Computed values

ZrF4 in its bulk form in C2/c, etch reaction ZrF4(s) + 2 CH3COOH(g) → ZrF2(CH3COO)2(g) + 2 HF(g) | RPBE//r2SCAN+rVV10 (remark: only r2SCAN+rVV10 has a lab check's verdict) | overall reaction energy per atom removed 1.07 eV
CdF2 in its bulk form in Fm-3m, etch reaction CdF2(s) + 2 HBr(g) → CdBr2(g) + 2 HF(g) | HSE06-D3(BJ)//r2SCAN+rVV10 (remark: only r2SCAN+rVV10 has a lab check's verdict) | overall reaction energy per atom removed 0.57 eV
(010) surface of YF3, reaction Y* + 3 F* + HBr(g) → Y vacancy + YF2Br(g) + HF(g) at a top Y atom (originally bonded to 8 F), 1.66 nm² surface cell | ωB97M-V//r2SCAN+rVV10 (remark: r2SCAN+rVV10 missed its lab check on which materials etch) | overall reaction energy per atom removed 6.59 eV
6-fold site of α-AlF3(01-12), reaction Al* + 3 F* + 2 PEt3(g) → Al vacancy + AlF3(PEt3)2(g) at a top Al atom (originally bonded to 6 F), 1.92 nm² surface cell | RPBE//r2SCAN+rVV10 (remark: not checked against measurements) | overall reaction energy per atom removed 1.77 eV
GaF3(01-12) carrying one additional GaF3 formula unit, reaction Ga* + 3 F* + CH3OH(g) → GaF2(OCH3)(g) + HF(g) at the added Ga atom (originally bonded to 6 F), 2.01 nm² surface cell | r2SCAN+rVV10 (remark: this method missed its lab check on which materials etch) | overall reaction energy per atom removed 3.20 eV
β-ZrF4(100) with one additional formula unit of ZrF4, reaction Zr* + 4 F* + 3 Ga(NMe2)3(g) → ZrF(NMe2)3(g) + 3 GaF(NMe2)2(g) at the added Zr atom (originally bonded to 6 F), 1.54 nm² surface cell | ωB97M-V//r2SCAN+rVV10 (remark: r2SCAN+rVV10 missed its lab check on which materials etch) | overall reaction energy per atom removed 3.53 eV
SnF4 in its bulk form in I4/mmm, etch reaction SnF4(s) + 3 HBr(g) → SnFBr3(g) + 3 HF(g) | RPBE//r2SCAN+rVV10 (remark: only r2SCAN+rVV10 has a lab check's verdict) | overall reaction energy per atom removed -1.31 eV
(111) surface of CaF2, reaction Ca* + 2 F* + HCOOH(g) → Ca vacancy + CaF(HCOO)(g) + HF(g) at a top Ca atom (originally bonded to 7 F), 1.52 nm² surface cell | rev-vdW-DF2//r2SCAN+rVV10 (remark: r2SCAN+rVV10 missed its lab check on which materials etch) | overall reaction energy per atom removed 5.56 eV
(110) surface of CuCl, reaction Cu* + Cl* + CNCH3(g) → Cu vacancy + CuCl(CNCH3)(g) at a top Cu atom (originally bonded to 3 Cl), 1.60 nm² surface cell | HSE06-D3(BJ)//r2SCAN+rVV10 (remark: not checked against measurements; the whole slab distorted, so it may not be the real surface) | overall reaction energy per atom removed 0.61 eV
fluorine-terminated m-ZrO2(-111) with a F surface density of 18.0 nm⁻², reaction Zr* + 4 F* + 4 C2H6(g) → Zr vacancy + Zr(C2H5)4(g) + 4 HF(g) at a top Zr atom (originally bonded to 6 F; already out on the surface, 6.4 Å from its lattice site), reconstructed surface, 1.33 nm² cell | RPBE//r2SCAN+rVV10 (remark: r2SCAN+rVV10 missed its lab check on which materials etch; the surface has many rebuilt forms, and lower ones may exist; the surface is metastable, as it has a lower form) | overall reaction energy per atom removed 11.25 eV
Ni bulk in Fm-3m, etch reaction Ni(s) + 2 HCl(g) + 2 pyridine(g) → NiCl2(py)2(g) + H2(g) (py = pyridine) | r2SCAN+rVV10 (remark: a structure isn't fully relaxed; another spin state is close in energy) | overall reaction energy per atom removed -1.64 eV
fluorinated α-Al2O3(0001), θ(F) = 10.2 nm⁻², reaction Al* + 3 F* + 2 NMe3(g) → Al vacancy + AlF3(NMe3)2(g) at a top Al atom (originally bonded to 3 F and 3 O), reconstructed surface, 1.37 nm² cell | RPBE//r2SCAN+rVV10 (remark: not checked against measurements; the surface has many rebuilt forms, and lower ones may exist) | overall reaction energy per atom removed 0.89 eV
ScF3 (100) facet at its site of sixfold coordination, reaction Sc* + 3 F* + 2 Ga(NMe2)3(g) → Sc vacancy + ScF(NMe2)2(g) + 2 GaF(NMe2)2(g) at a top Sc atom (originally bonded to 6 F), 1.62 nm² surface cell | ωB97M-V//r2SCAN+rVV10 (remark: r2SCAN+rVV10 missed its lab check on which materials etch; includes a rearrangement of the surface; the vacancy's form may be peculiar to r2SCAN+rVV10) | overall reaction energy per atom removed 5.84 eV
(111) surface of BaF2, reaction Ba* + 2 F* + SiCl4(g) → Ba vacancy + BaFCl(g) + SiFCl3(g) at a top Ba atom (originally bonded to 7 F), 1.48 nm² surface cell | rev-vdW-DF2//r2SCAN+rVV10 (remark: r2SCAN+rVV10 missed its lab check on which materials etch) | overall reaction energy per atom removed 4.82 eV
bulk LaCl3 in P63/m, etch reaction LaCl3(s) + 3 HCOOH(g) → La(HCOO)3(g) + 3 HCl(g) | ωB97M-V//r2SCAN+rVV10 (remark: only r2SCAN+rVV10 has a lab check's verdict) | overall reaction energy per atom removed 3.34 eV
bulk PbF2 in Fm-3m, etch reaction PbF2(s) + CO(g) → PbF2(CO)(g) | ωB97M-V//r2SCAN+rVV10 (remark: only r2SCAN+rVV10 has a lab check's verdict) | overall reaction energy per atom removed 2.34 eV
MgF2 in its bulk form in P42/mnm, etch reaction MgF2(s) + THF(g) → MgF2(THF)(g) | ωB97M-V//r2SCAN+rVV10 (remark: only r2SCAN+rVV10 has a lab check's verdict) | overall reaction energy per atom removed 2.89 eV
amorphous HfOF2 (a-HfOF2), reaction Hf* + 4 F* + 2 Zn(C2H5)2(g) → Hf vacancy + HfF2(C2H5)2(g) + 2 ZnF(C2H5)(g) at a top Hf atom (originally bonded to 6 F), 1.39 nm² surface cell | r2SCAN+rVV10 (remark: this method missed its lab check on which materials etch; one site of one small amorphous model) | overall reaction energy per atom removed 5.17 eV
(110) surface of CuBr, reaction Cu* + Br* + CO(g) → Cu vacancy + CuBr(CO)(g) at a top Cu atom (originally bonded to 3 Br), 1.78 nm² surface cell | rev-vdW-DF2//r2SCAN+rVV10 (remark: not checked against measurements; the whole slab distorted, so it may not be the real surface) | overall reaction energy per atom removed 0.44 eV
(100)-oriented CaO with a clean surface, reaction Ca* + 2 Htfac(g) → Ca vacancy holding 2 H + Ca(tfac)2(g) (tfac = trifluoroacetylacetonate) at a top Ca atom (originally bonded to 5 O), 1.37 nm² surface cell | RPBE//r2SCAN+rVV10 (remark: r2SCAN+rVV10 missed its lab check on which materials etch) | overall reaction energy per atom removed -0.99 eV
fluorinated β-Ga2O3(010), with 11.6 F per nm², reaction Ga* + 3 F* + 2 CF3COOH(g) → Ga vacancy + GaF(CF3COO)2(g) + 2 HF(g) at a top Ga atom (originally bonded to 3 F and 2 O), 1.37 nm² cell | r2SCAN+rVV10 (remark: this method missed its lab check on which materials etch; the surface is metastable, as it has a lower form) | overall reaction energy per atom removed 4.53 eV
α-PdCl2(110), reaction Pd* + 2 Cl* + 2 PMe3(g) → Pd vacancy + PdCl2(PMe3)2(g) at a top Pd atom (originally bonded to 4 Cl), 1.55 nm² surface cell | rev-vdW-DF2//r2SCAN+rVV10 (remark: not checked against measurements) | overall reaction energy per atom removed -0.20 eV
fluorinated rutile SnO2(110), with 9.3 F per nm², reaction Sn* + 4 F* + 4 CH3SH(g) → Sn vacancy + Sn(SCH3)4(g) + 4 HF(g) at a top Sn atom (originally bonded to 5 O and 1 F), 1.29 nm² cell | ωB97M-V//r2SCAN+rVV10 (remark: r2SCAN+rVV10 missed its lab check on which materials etch; sensitive to the slab's thickness) | overall reaction energy per atom removed 5.34 eV
bulk InF3 in R-3c, etch reaction InF3(s) + Htfac(g) → InF2(tfac)(g) + HF(g) (tfac = trifluoroacetylacetonate) | RPBE//r2SCAN+rVV10 (remark: only r2SCAN+rVV10 has a lab check's verdict) | overall reaction energy per atom removed 1.43 eV